First-principles data

* romarchite (SnO), Sn-site Sc (Sc_Sn): DD-RSH-CAM nearest-neighbour distance dNN of Sc (neighbour: O), charge +1 2.03 Å, displacement of Sc from the lattice site in charge state +1 0.30 Å